First-principles data

formula & symmetry & system & functional & remark & result \\
\hline
Zr$_{2}$TaSe$_{6}$ & R$\bar{3}$, #148 & - & r²SCAN+D3(BJ) & - & lattice constant a 6.362 Å; lattice constant c 18.59 Å; density 6.399 g/cm³; mean distance to the nearest neighbour 2.622 Å; mean distance from Zr to its 6 nearest neighbours 2.683 Å \\
orthorhombic dicadmium stannate & - & lithium on the cadmium site ($\mathrm{Li_{Cd}}$), 1 out of 8 & HSE & doubtful: it includes the strain energy of another functional's geometry & substitution energy 0.89 eV \\
Sc$_{5}$In$_{2}$N$_{7}$ & C2/m, #12 & - & r²SCAN & - & computed widest gap near the Fermi level 1.264 eV; computed gap between filled and empty levels 1.264 eV \\
CuB₂SnO₆ & #2 & substitutional fluorine on the oxygen site (F(O)) (site 1 of 3), substitution level 1/18 & GGA-PBEsol & doubtful & computed widest gap near the Fermi level 1.094 eV \\
Ti$_{3}$Ta$_{3}$V$_{2}$C$_{4}$ & P3m1, #156 & molybdenum on the tantalum site ($\mathrm{Mo_{Ta}}$) (site 2 of 3), 1 out of 12 & optPBE-vdW & doubtful: it includes the strain energy of another functional's geometry & substitution energy 1.19 eV \\
Ta$_{2}$RuFe$_{3}$(10$\bar{1}$0) slab & P6$_{3}$/mmc, #194 & 12.4 Å thick & r²SCAN & - & density of states within about 0.2 eV of the Fermi level 0.950 states/eV per atom; spin polarisation near the Fermi level 4.67 %; largest spin moment on one atom 3.132 μB \\
MgZn$_{2}$S$_{3}$(100) slab & Cmc2$_{1}$, #36 & 17.4 Å thick & GGA-PBEsol & - & surface energy 0.48 J/m2 \\
CsRb4Br5 & Immm & (010) surface, 10.4 Å film & PET-MAD-S 1.6 (machine-learned potential) & - & surface energy 0.12 J/m2 \\
Nb$_{3}$Te$_{4}$ & P6$_{3}$/m, #176 & lead on the niobium site ($\mathrm{Pb_{Nb}}$), 1 out of 12 & HSE & - & density of states within about 0.4 eV of the Fermi level 0.278 states/eV per atom \\
Ag4Al5 & C2/m & neutral Ag vacancy (next to 4 Ag and 8 Al), 27-atom cell & r²SCAN & - & mean outward shift of the defect site's first shell of neighbours -0.045 Å; largest shift of a host atom 0.078 Å \\
HfPo(11$\bar{2}$0) slab & P6$_{3}$/mmc, #194 & 3.7 Å thick & r²SCAN & - & work function 3.56 eV \\
Os3O6BrCl5 & Fmm2 & - & r²SCAN+D3(BJ) & - & volume 19.3 Å³/atom \\